DFT results

hydroxylated α-cristobalite SiO2(101) (single silanols, 4.9 OH/nm²), loss peak (mostly the O-H stretch of weakly hydrogen-bonded OH bonded to Si) in the infrared difference spectrum (after less before, reacting groups only, field normal to the surface, 20 cm-1 line width) of the step O-HfCl3* + H2 → O-HfHCl2* + HCl (earlier: HfCl4 binds at O-H and loses Cl as HCl), 1.6 nm² cell | r²SCAN+rVV10 (remark: such values missed their lab check in r2SCAN+rVV10; the product may have lower forms) | harmonic wavenumber: 3775 cm⁻¹